compound & space group & theory & E$_f$ [eV per atom] \\
\hline
GdPtZn2Ga2 & Cmcm & r²SCAN+rVV10 & -0.62 \\
NaV2O5 & Pmmn & r2SCAN & -2.57 \\
Cr2V3Se6 & P312 & r2SCAN & -0.93 \\
ScCr4N5 & I4/m & r²SCAN+rVV10 & -1.19 \\